When Cs<sub>2</sub>WO<sub>4</sub> (Pnma, #62) is calculated with hybrid DFT (HSE06), the calculated lowest direct bandgap is 6.56 eV.
We ran hybrid DFT (HSE06) on Cd<sub>2</sub>SiO<sub>3</sub>F<sub>2</sub> (Cmc2<sub>1</sub>, #36) and found that its calculated lowest direct bandgap is 4.13 eV, its calculated band-gap energy (incl. SOC) is 3.82 eV, its ρ<sub>calc</sub> is 5.59 g/cm3 and its energy relative to competing phases is 81 meV per atom.
When KPaAs2 (R-3m) is calculated with r2SCAN+rVV10, the calculated lowest direct bandgap is 1.39 eV.
When Ag<sub>2</sub>BeSiO<sub>4</sub> (Pc, #7) is calculated with hybrid DFT (HSE06), the calculated lowest direct bandgap is 2.82 eV and the calculated band-gap energy (incl. SOC) is 2.57 eV.
We ran hybrid DFT (HSE06) on Sr<sub>4</sub>YCuFe<sub>3</sub>O<sub>11</sub> (I4mm, #107) and found that its calculated lowest direct bandgap is 2.62 eV.
When Ba2(SO4)2·H2O (P3121) is calculated with hybrid DFT (HSE06), the calculated lowest direct bandgap is 7.31 eV.
We ran HSEsol on Zn<sub>2</sub>ZrTiN<sub>4</sub> (Pc, #7) and found that its calculated lowest direct bandgap is 2.82 eV, its calculated band-gap energy (incl. SOC) is 2.66 eV, its ρ<sub>calc</sub> is 6.05 g/cm3 and its energy relative to competing phases is 24 meV per atom.
We ran hybrid DFT (HSE06) on HfMo2O8 (P-31c) and found that its calculated lowest direct bandgap is 4.79 eV and its calculated band-gap energy (incl. SOC) is 4.66 eV.
As measured, ZrSiO4 (I41/amd) has a density of 4.69 g/cm³ (zircon, single crystal). When ZrSiO4 (I41/amd) is calculated with PBE0, the calculated lowest direct bandgap is 7.56 eV and the ρ<sub>calc</sub> is 4.66 g/cm3.
We ran hybrid DFT (HSE06) on Ca<sub>3</sub>InAs<sub>3</sub> (Pnma, #62) and found that its calculated lowest direct bandgap is 1.36 eV.
We ran HSE06+D3 on BaSrCuScO<sub>3</sub>Se (P4/nmm, #129) and found that its calculated lowest direct bandgap is 2.95 eV and its ρ<sub>calc</sub> is 5.91 g/cm3.
When 3R-AgRhO<sub>2</sub> is calculated with hybrid DFT (HSE06), the calculated lowest direct bandgap is 2.52 eV, the ρ<sub>calc</sub> is 7.95 g/cm3 and the energy relative to competing phases is -78 meV per atom.